DFT results

| crystal | symmetry | case | theory | remark | result | lab value |
|---|---|---|---|---|---|---|
| Na9Ga4 | Cmcm | -3% biaxial strain in the (001) plane | r²SCAN+D4 | - | electronic density of states near the Fermi level (within about 0.4 eV) 0.407 states/eV per atom | - |
| TiSe | Pm-3m | - | WC+SOC | - | electronic density of states near the Fermi level (within about 0.4 eV) 0.613 states/eV per atom | - |
| Ti₂NbMoS₈ | C2/m | biaxially strained by -0.5% in the (100) plane | DFT (PBEsol) | - | electronic density of states near the Fermi level (within about 0.4 eV) 0.478 states/eV per atom; strain energy per atom 0.457 meV/atom; mean biaxial stress (tension positive) -0.569 GPa | - |
| Co₃CdN | Pm-3m | non-spin-polarized | DFT-LDA | - | electronic density of states near the Fermi level (within about 0.4 eV) 1.311 states/eV per atom | - |
| Sn₂Si₄C₃Ge₃ | P3m1 | biaxially strained by +1.2% in the (0001) plane | rev-vdW-DF2 | - | electronic density of states near the Fermi level (within about 0.4 eV) 0.177 states/eV per atom; strain energy per atom 2.196 meV/atom | - |
| NiS | Fm-3m | +3% uniaxial strain along [111] | DFT-LDA | - | electronic density of states near the Fermi level (within about 0.4 eV) 0.776 states/eV per atom; highest spin magnetic moment among all atomic sites 0.000 Bohr magnetons | unstrained NiS (B8 (NiAs type), P63/mmc): ordered moment = 1.5 μB (for Ni, at 0 K) |
| Al₄HfZrC₅ | R3m | biaxially strained by -2% in the (11-20) plane | r2SCAN meta-GGA | - | electronic density of states near the Fermi level (within about 0.4 eV) 0.137 states/eV per atom | - |
| PbHf₂W₂S₆ | P4/mmm | - | RPBE | - | electronic density of states near the Fermi level (within about 0.4 eV) 0.329 states/eV per atom | - |
| Ni₂Cu₃Al | Pm | - | DFT (PBEsol) | - | electronic density of states near the Fermi level (within about 0.4 eV) 0.758 states/eV per atom; DOS spin polarization near E_F -21.30 %; highest spin magnetic moment among all atomic sites 0.322 Bohr magnetons | - |
| ordered Ta₀.₅Nb₀.₅MoS₄ | Imm2 | biaxially strained by +1% in the (010) plane | PBE+D3(BJ) | doubtful | electronic density of states near the Fermi level (within about 0.4 eV) 0.347 states/eV per atom | - |
| Pt₄Ni₂CuAgAl₈ | Imm2 | ε_biax = +3% in the (001) plane, all other strains zero | r2SCAN meta-GGA | - | electronic density of states near the Fermi level (within about 0.4 eV) 0.286 states/eV per atom | - |
| VWO₅ | Pmm2 | biaxially strained by +4.5% in the (001) plane | DFT (PBE) | - | electronic density of states near the Fermi level (within about 0.4 eV) 0.271 states/eV per atom; DOS spin polarization near E_F 31.69 %; highest spin magnetic moment among all atomic sites 0.683 Bohr magnetons; strain energy per atom 64.43 meV/atom; mean biaxial stress (tension positive) 16.02 GPa | - |
| W₃VS₈ | P-6m2 | biaxially strained by -2.25% in the (0001) plane | PBE+D3(BJ) | - | electronic density of states near the Fermi level (within about 0.4 eV) 0.178 states/eV per atom; DOS spin polarization near E_F -15.31 %; highest spin magnetic moment among all atomic sites 0.631 Bohr magnetons; strain energy per atom 16.56 meV/atom; mean biaxial stress (tension positive) -6.951 GPa | - |
| HfMo₂N₃ | C2/m | under uniaxial strain of +1.6% in the [010] direction | optB86b-vdW | - | electronic density of states near the Fermi level (within about 0.4 eV) 0.364 states/eV per atom | - |
| ZnNi2O4 | Fd-3m | - | DFT-LDA | - | electronic density of states near the Fermi level (within about 0.4 eV) 0.549 states/eV per atom; DOS spin polarization near E_F 78.18 %; highest spin magnetic moment among all atomic sites 0.723 Bohr magnetons; energy relative to the I41/a phase 0.000 meV/atom | - |
| In4Al2N5Sb | Cm | - | revTPSS | - | electronic density of states near the Fermi level (within about 0.4 eV) 0.226 states/eV per atom | - |